Simulation summary

According to RPBE on rescaled r2SCAN geometries, an unsupported (0001) film with a thickness of 0.72 nm, made of hexagonal tantalum nitride [P-6m2, no. 187] (5 atomic layers, Ta-terminated on both sides, ordered O adlayer of 6.7 atoms/nm² on the top surface, T = 300 K, transport along [1-100]) (remark: not checked against measurements; a slightly lower magnetic state may exist) has a ballistic conductance per width (Fermi level shifted by -0.2 eV) of 7.75 G₀/nm, a ballistic conductance per width (Fermi level shifted by -0.1 eV) of 7.81 G₀/nm, a ballistic conductance per width (Fermi level shifted by +0.1 eV) of 6.25 G₀/nm and a ballistic conductance per width (Fermi level shifted by +0.2 eV) of 5.13 G₀/nm.

According to r2SCAN, a free-standing 1.17 nm thick (001) film of MoSi2 [I4/mmm] (9 atomic layers, both faces Si-terminated and cut 1.29 Å above the next Mo layer, 300 K, current along [010]) (remark: not checked against measurements) has a ballistic conductance per width (Fermi level shifted by -0.2 eV) of 6.17 G₀/nm, a ballistic conductance per width (Fermi level shifted by -0.1 eV) of 3.45 G₀/nm, a ballistic conductance per width (Fermi level shifted by +0.1 eV) of 4.29 G₀/nm and a ballistic conductance per width (Fermi level shifted by +0.2 eV) of 4.77 G₀/nm.

At the PBEsol on rescaled r2SCAN geometries level, an unsupported (111) film with a thickness of 1.11 nm, made of cubic iridium [Fm-3m, no. 225] (thickness: 5 atomic layers, top-side adsorbate: ordered Cl at 7.8 atoms/nm², temperature: 300 K, transport direction: [1-21]) (remark: not checked against measurements; the adsorbed atoms are so close that they probably repel and overlap) shows a ballistic conductance per width of 22.0 G₀/nm, a ballistic conductance per cross-sectional area of 1.54 ×10¹⁵ S/m², a ratio to the bulk's ballistic conductance per area of 0.762, a ratio to the bulk's conductivity (at the same constant relaxation time) of 0.543 and a ratio to the clean film's ballistic conductance (along the same crystal direction) of 0.864.

According to r2SCAN, an unsupported (111) film with a thickness of 0.62 nm, made of cubic nickel disilicide [Fm-3m, no. 225] (6 atomic layers, Si termination top and bottom, bulk-truncated d12(Si–Ni) = 0.78 Å, ordered H adatoms (8 nm⁻²) on the top face only, 300 K, I ∥ [10-1]) (remark: not checked against measurements; magnetic here, unlike the bulk, perhaps spuriously) has a ballistic conductance per width (Fermi level shifted by -0.2 eV) of 5.34 G₀/nm, a ballistic conductance per width (Fermi level shifted by -0.1 eV) of 4.60 G₀/nm, a ballistic conductance per width (Fermi level shifted by +0.1 eV) of 4.28 G₀/nm and a ballistic conductance per width (Fermi level shifted by +0.2 eV) of 3.88 G₀/nm.

At the r2SCAN level, a free-standing 0.61 nm thick (110) film of NiAl [Pm-3m] (3 atomic layers, with 8.6 F atoms/nm² adsorbed in an ordered layer on the top face, 300 K, current along [001]) (remark: not checked against measurements) shows a ballistic conductance per width of 6.48 G₀/nm, a ballistic conductance per cross-sectional area of 0.827 ×10¹⁵ S/m², a ratio to the bulk's ballistic conductance per area of 0.838, a ratio to the bulk's conductivity (at the same constant relaxation time) of 0.481 and a ratio to the clean film's ballistic conductance (along the same crystal direction) of 0.697.

At the r2SCAN level, an unsupported (100) film with a thickness of 0.66 nm, made of cubic cobalt monosilicide [P213, no. 198] (ordered adsorption of 5.2 F atoms per nm² on the upper surface of a film 12 atomic layers thick, both surfaces ending in Co/Si and cut 0.87 Å above the next Co/Si layer, current flow at 300 K along the in-plane <100> direction that conducts less) (remark: not checked against measurements; magnetic here, unlike the bulk, perhaps spuriously; functionals differ widely on its moments) shows a ballistic conductance per width of 2.24 G₀/nm, a ballistic conductance per cross-sectional area of 0.264 ×10¹⁵ S/m², a ratio to the bulk's ballistic conductance per area of 4.02, a ratio to the bulk's conductivity (at the same constant relaxation time) of 4.89, a share of the ballistic conductance in the majority spin channel of 75 % and a ratio to the clean film's ballistic conductance (along the same crystal direction) of 0.699.

According to r2SCAN, an unsupported (001) film with a thickness of 0.64 nm, made of orthorhombic titanium disilicide [Fddd, no. 70] (a < b < c setting, 3 atomic layers thick, ordered H adlayer on the top surface at 5.1 atoms/nm², T = 300 K, transport along [100]) (remark: not checked against measurements) has a ballistic conductance per width of 3.23 G₀/nm, a ballistic conductance per cross-sectional area of 0.392 ×10¹⁵ S/m², a ratio to the bulk's ballistic conductance per area of 0.586, a ratio to the bulk's conductivity (at the same constant relaxation time) of 0.319 and a ratio to the clean film's ballistic conductance (along the same crystal direction) of 0.637.

At the r2SCAN level, an unsupported (111) film with a thickness of 0.62 nm, made of cubic copper [Fm-3m, no. 225] (thickness: 3 atomic layers, top-side adsorbate: ordered F at 9 atoms/nm², temperature: 300 K, transport direction: [1-21]) (remark: not checked against measurements) shows a ballistic conductance per width of 7.75 G₀/nm, a ballistic conductance per cross-sectional area of 0.970 ×10¹⁵ S/m², a ratio to the bulk's ballistic conductance per area of 0.860, a ratio to the bulk's conductivity (at the same constant relaxation time) of 0.657 and a ratio to the clean film's ballistic conductance (along the same crystal direction) of 0.814.

At the RPBE on rescaled r2SCAN geometries level, an unsupported (100) film with a thickness of 1.04 nm, made of cubic ruthenium aluminide [Pm-3m, no. 221] (7 atomic layers, Al-terminated on both sides, ordered H adlayer of 5.6 atoms/nm² on the top surface, T = 300 K, transport along [011]) (remark: not checked against measurements) shows a ballistic conductance per width (Fermi level shifted by -0.2 eV) of 12.6 G₀/nm, a ballistic conductance per width (Fermi level shifted by -0.1 eV) of 12.1 G₀/nm, a ballistic conductance per width (Fermi level shifted by +0.1 eV) of 9.07 G₀/nm and a ballistic conductance per width (Fermi level shifted by +0.2 eV) of 8.10 G₀/nm.

According to r2SCAN, an unsupported (110) film with a thickness of 1.88 nm, made of cubic cobalt disilicide [Fm-3m, no. 225] (number of atomic layers: 10, T: 300 K, transport axis: [001]) (remark: not checked against measurements) has a ballistic conductance per width of 12.2 G₀/nm, a ballistic conductance per cross-sectional area of 0.503 ×10¹⁵ S/m², a ratio to the bulk's ballistic conductance per area of 0.634 and a ratio to the bulk's conductivity (at the same constant relaxation time) of 0.385.

According to r2SCAN, an unsupported (111) film with a thickness of 1.76 nm, made of cubic rhodium [Fm-3m, no. 225] (thickness: 8 atomic layers, top-side adsorbate: ordered O at 8 atoms/nm², temperature: 300 K, transport direction: [10-1]) (remark: not checked against measurements; magnetic here, unlike the bulk, perhaps spuriously; functionals differ widely on its moments) has a ballistic conductance per width (Fermi level shifted by -0.2 eV) of 36.1 G₀/nm, a ballistic conductance per width (Fermi level shifted by -0.1 eV) of 35.4 G₀/nm, a ballistic conductance per width (Fermi level shifted by +0.1 eV) of 33.8 G₀/nm and a ballistic conductance per width (Fermi level shifted by +0.2 eV) of 33.0 G₀/nm.

At the PBEsol + non-self-consistent spin-orbit coupling on rescaled r2SCAN geometries level, a free-standing 0.4 nm thick (001) film of Mo2N [I41/amd] (6 atomic layers, 300 K, current along the more conductive in-plane <100> axis) (remark: not checked against measurements) shows a ballistic conductance per width (Fermi level shifted by -0.2 eV) of 3.18 G₀/nm, a ballistic conductance per width (Fermi level shifted by -0.1 eV) of 3.47 G₀/nm, a ballistic conductance per width (Fermi level shifted by +0.1 eV) of 5.32 G₀/nm and a ballistic conductance per width (Fermi level shifted by +0.2 eV) of 5.21 G₀/nm.

At the PBEsol on rescaled r2SCAN geometries level, an unsupported (100) film with a thickness of 3.07 nm, made of orthorhombic nickel monosilicide [Pnma, no. 62] (slab of 48 atomic planes cleaved to leave Si 0.87 Å above the underlying Ni plane on each face, conduction along [010] at 300 K) (remark: not checked against measurements) shows a ballistic conductance per width of 20.0 G₀/nm, a ballistic conductance per cross-sectional area of 0.505 ×10¹⁵ S/m², a ratio to the bulk's ballistic conductance per area of 0.875 and a ratio to the bulk's conductivity (at the same constant relaxation time) of 0.621.

At the r2SCAN level, an unsupported (110) film with a thickness of 0.63 nm, made of cubic rhodium aluminide [Pm-3m, no. 221] (number of atomic layers: 3, T: 300 K, transport axis: [1-10]) (remark: not checked against measurements) shows a ballistic conductance per width of 5.29 G₀/nm, a ballistic conductance per cross-sectional area of 0.649 ×10¹⁵ S/m², a ratio to the bulk's ballistic conductance per area of 1.58 and a ratio to the bulk's conductivity (at the same constant relaxation time) of 1.18.

According to RPBE on rescaled r2SCAN geometries, a free-standing 0.5 nm thick (100) film of Nb [Im-3m] (3 atomic layers, 300 K, current along [001]) (remark: not checked against measurements) has a ballistic conductance per width (Fermi level shifted by -0.2 eV) of 8.45 G₀/nm, a ballistic conductance per width (Fermi level shifted by -0.1 eV) of 8.17 G₀/nm, a ballistic conductance per width (Fermi level shifted by +0.1 eV) of 5.18 G₀/nm and a ballistic conductance per width (Fermi level shifted by +0.2 eV) of 3.98 G₀/nm.

At the r2SCAN level, an unsupported (110) film with a thickness of 0.21 nm, made of cubic ruthenium monosilicide [Pm-3m, no. 221] (1-atomic-layer slab, [1-10] transport direction, 300 K) (remark: not checked against measurements; magnetic here, unlike the bulk, perhaps spuriously) shows a ballistic conductance per width of 4.25 G₀/nm, a ballistic conductance per cross-sectional area of 1.60 ×10¹⁵ S/m², a ratio to the bulk's ballistic conductance per area of 3.71, a ratio to the bulk's conductivity (at the same constant relaxation time) of 3.69 and a share of the ballistic conductance in the majority spin channel of 52 %.

According to RPBE on rescaled r2SCAN geometries, an unsupported (111) film with a thickness of 0.73 nm, made of cubic molybdenum [Im-3m, no. 229] (thickness: 8 atomic layers, top-side adsorbate: ordered F at 5.8 atoms/nm², temperature: 300 K, transport direction: [10-1]) (remark: not checked against measurements) has a ballistic conductance per width of 5.70 G₀/nm, a ballistic conductance per cross-sectional area of 0.602 ×10¹⁵ S/m², a ratio to the bulk's ballistic conductance per area of 0.516, a ratio to the bulk's conductivity (at the same constant relaxation time) of 0.148 and a ratio to the clean film's ballistic conductance (along the same crystal direction) of 0.799.

According to PBEsol, a free-standing 0.45 nm thick (111) film of Pt [Fm-3m] (2 atomic layers, 300 K, current along [1-21]) (remark: not checked against measurements) has a ballistic conductance per width of 11.8 G₀/nm, a ballistic conductance per cross-sectional area of 2.02 ×10¹⁵ S/m², a ratio to the bulk's ballistic conductance per area of 0.931 and a ratio to the bulk's conductivity (at the same constant relaxation time) of 0.868.

At the RPBE on rescaled r2SCAN geometries level, an unsupported (100) film with a thickness of 0.84 nm, made of orthorhombic platinum silicide [Pnma, no. 62] (slab of 12 atomic planes cleaved to leave Si 0.96 Å above the underlying Pt plane on each face, conduction along [001] at 300 K) (remark: not checked against measurements) shows a ballistic conductance per width (Fermi level shifted by -0.2 eV) of 3.95 G₀/nm, a ballistic conductance per width (Fermi level shifted by -0.1 eV) of 3.84 G₀/nm, a ballistic conductance per width (Fermi level shifted by +0.1 eV) of 4.09 G₀/nm and a ballistic conductance per width (Fermi level shifted by +0.2 eV) of 4.20 G₀/nm.

According to PBEsol + non-self-consistent spin-orbit coupling on rescaled r2SCAN geometries, an unsupported (112) film with a thickness of 1.09 nm, made of tetragonal niobium phosphide [I41md, no. 109] (asymmetric slab of 10 atomic layers, Nb-terminated top surface, T = 300 K, transport along [1-10]) (remark: not checked against measurements; functionals differ widely on its moments) has a ballistic conductance per width (Fermi level shifted by -0.2 eV) of 3.48 G₀/nm, a ballistic conductance per width (Fermi level shifted by -0.1 eV) of 3.40 G₀/nm, a ballistic conductance per width (Fermi level shifted by +0.1 eV) of 3.59 G₀/nm and a ballistic conductance per width (Fermi level shifted by +0.2 eV) of 3.76 G₀/nm.

According to r2SCAN, an unsupported (11-20) film with a thickness of 1.78 nm, made of hexagonal molybdenum phosphide [P-6m2, no. 187] (number of atomic layers: 11, T: 300 K, transport axis: [1-100]) (remark: not checked against measurements; magnetic here, unlike the bulk, perhaps spuriously; functionals differ widely on its moments) has a ballistic conductance per width of 8.54 G₀/nm, a ballistic conductance per cross-sectional area of 0.372 ×10¹⁵ S/m², a ratio to the bulk's ballistic conductance per area of 0.627, a ratio to the bulk's conductivity (at the same constant relaxation time) of 0.422 and a share of the ballistic conductance in the majority spin channel of 50 %.

According to r2SCAN, an unsupported (111) film with a thickness of 0.47 nm, made of cubic scandium trialuminide [Pm-3m, no. 221] (number of atomic layers: 2, T: 300 K, transport axis: [10-1]) (remark: not checked against measurements) has a ballistic conductance per width of 5.17 G₀/nm, a ballistic conductance per cross-sectional area of 0.849 ×10¹⁵ S/m², a ratio to the bulk's ballistic conductance per area of 1.49 and a ratio to the bulk's conductivity (at the same constant relaxation time) of 0.763.

At the PBEsol + non-self-consistent spin-orbit coupling on rescaled r2SCAN geometries level, a free-standing 1.19 nm thick (111) film of Au [Fm-3m] (5 atomic layers, 300 K, current along [10-1]) (remark: not checked against measurements) shows a ballistic conductance per width of 14.3 G₀/nm, a ballistic conductance per cross-sectional area of 0.943 ×10¹⁵ S/m², a ratio to the bulk's ballistic conductance per area of 1.03 and a ratio to the bulk's conductivity (at the same constant relaxation time) of 0.968.

According to RPBE on rescaled r2SCAN geometries, an unsupported (111) film with a thickness of 4.98 nm, made of cubic silver [Fm-3m, no. 225] (number of atomic layers: 21, T: 300 K, transport axis: [1-21]) (remark: not checked against measurements) has a ballistic conductance per width (Fermi level shifted by -0.2 eV) of 52.2 G₀/nm, a ballistic conductance per width (Fermi level shifted by -0.1 eV) of 52.7 G₀/nm, a ballistic conductance per width (Fermi level shifted by +0.1 eV) of 53.2 G₀/nm and a ballistic conductance per width (Fermi level shifted by +0.2 eV) of 53.5 G₀/nm.

According to PBEsol + non-self-consistent spin-orbit coupling on rescaled r2SCAN geometries, an unsupported (110) film with a thickness of 2.92 nm, made of cubic tungsten [Im-3m, no. 229] (number of atomic layers: 13, T: 300 K, transport axis: [001]) (remark: not checked against measurements) has a ballistic conductance per width of 36.4 G₀/nm, a ballistic conductance per cross-sectional area of 0.973 ×10¹⁵ S/m², a ratio to the bulk's ballistic conductance per area of 1.09 and a ratio to the bulk's conductivity (at the same constant relaxation time) of 0.958.

According to r2SCAN, an unsupported (110) film with a thickness of 0.68 nm, made of tetragonal tungsten disilicide [I4/mmm, no. 139] (thickness: 3 atomic layers, top-side adsorbate: ordered H at 5.6 atoms/nm², temperature: 300 K, transport direction: [1-10]) (remark: not checked against measurements) has a ballistic conductance per width of 3.65 G₀/nm, a ballistic conductance per cross-sectional area of 0.415 ×10¹⁵ S/m², a ratio to the bulk's ballistic conductance per area of 3.16, a ratio to the bulk's conductivity (at the same constant relaxation time) of 1.10 and a ratio to the clean film's ballistic conductance (along the same crystal direction) of 0.521.

At the RPBE on rescaled r2SCAN geometries level, an unsupported (001) film with a thickness of 0.7 nm, made of orthorhombic dinickel silicide [Pnma, no. 62] (slab of 12 atomic planes cleaved to leave Ni 0.64 Å above the underlying Si plane on each face, conduction along [100] at 300 K) (remark: not checked against measurements) shows a ballistic conductance per width (Fermi level shifted by -0.2 eV) of 5.98 G₀/nm, a ballistic conductance per width (Fermi level shifted by -0.1 eV) of 6.55 G₀/nm, a ballistic conductance per width (Fermi level shifted by +0.1 eV) of 6.27 G₀/nm and a ballistic conductance per width (Fermi level shifted by +0.2 eV) of 6.81 G₀/nm.

At the r2SCAN level, a free-standing 0.81 nm thick (111) film of RhSi [P213] (12 atomic layers, unlike faces with the top one Rh-terminated and cut 0.81 Å above the next Si layer, 300 K, current along [1-21]) (remark: not checked against measurements; very sensitive to the Fermi level) shows a ballistic conductance per width of 2.62 G₀/nm, a ballistic conductance per cross-sectional area of 0.251 ×10¹⁵ S/m², a ratio to the bulk's ballistic conductance per area of 2.54 and a ratio to the bulk's conductivity (at the same constant relaxation time) of 1.30.

According to r2SCAN, an unsupported (0001) film with a thickness of 1.49 nm, made of hexagonal ruthenium [P63/mmc, no. 194] (number of atomic layers: 7, T: 300 K, transport axis: [1-100]) (remark: not checked against measurements) has a ballistic conductance per width (Fermi level shifted by -0.2 eV) of 29.0 G₀/nm, a ballistic conductance per width (Fermi level shifted by -0.1 eV) of 31.2 G₀/nm, a ballistic conductance per width (Fermi level shifted by +0.1 eV) of 28.7 G₀/nm and a ballistic conductance per width (Fermi level shifted by +0.2 eV) of 28.8 G₀/nm.

According to RPBE on rescaled PBEsol geometries, an unsupported (11-20) film with a thickness of 0.74 nm, made of hexagonal cobalt [P63/mmc, no. 194] (number of atomic layers: 6, T: 300 K, transport axis: [1-100]) (remark: not checked against measurements) has a ballistic conductance per width of 7.70 G₀/nm, a ballistic conductance per cross-sectional area of 0.791 ×10¹⁵ S/m², a ratio to the bulk's ballistic conductance per area of 0.764, a ratio to the bulk's conductivity (at the same constant relaxation time) of 0.847 and a share of the ballistic conductance in the majority spin channel of 59 %.

According to PBEsol + non-self-consistent spin-orbit coupling on rescaled r2SCAN geometries, an unsupported (0001) film with a thickness of 4.97 nm, made of hexagonal tungsten carbide [P-6m2, no. 187] (35 atomic layers thick, W-terminated top and bottom, current in the [1-100] direction at 300 K) (remark: not checked against measurements) has a ballistic conductance per width of 20.4 G₀/nm, a ballistic conductance per cross-sectional area of 0.320 ×10¹⁵ S/m², a ratio to the bulk's ballistic conductance per area of 1.07 and a ratio to the bulk's conductivity (at the same constant relaxation time) of 1.03.

According to RPBE on rescaled r2SCAN geometries, an unsupported (111) film with a thickness of 0.69 nm, made of tetragonal titanium aluminide [P4/mmm, no. 123] (3-atomic-layer film at 300 K, current flow parallel to [11-2], indexed in the four-atom cell setting) (remark: not checked against measurements; functionals differ widely on its moments) has a ballistic conductance per width of 4.92 G₀/nm, a ballistic conductance per cross-sectional area of 0.544 ×10¹⁵ S/m², a ratio to the bulk's ballistic conductance per area of 0.681, a ratio to the bulk's conductivity (at the same constant relaxation time) of 0.482 and a share of the ballistic conductance in the majority spin channel of 56 %.